Computed values

Calculations on cadmoindite (CdIn₂S₄) with r²SCAN yield a cohesive energy of 3.33 eV per atom.
With r²SCAN, we obtain for rhombohedral CsGeCl3 (space group R3m) a cohesive energy of 3.21 eV per atom.